r2SCAN predicts that an In atom (bonded to 5 O; to 6 O without the defect; 2.41 Å from the defect) at an O vacancy holding one H (charge +1; as H on metal; the missing O was bonded to 1 In and 3 Zn; nearest metals Zn at 1.9 Å, Zn at 1.9 Å, Zn at 2.3 Å, In at 2.4 Å and Ga at 3.6 Å) in a-InGaZnO$_{4}$ (cooling rate 270 K/ps) (remark: such values missed their lab check, which had only other elements; a learned potential made the glass) has an indium-115 quadrupolar coupling C_Q of 296 MHz and an electric-field-gradient (EFG) asymmetry η of 0.32.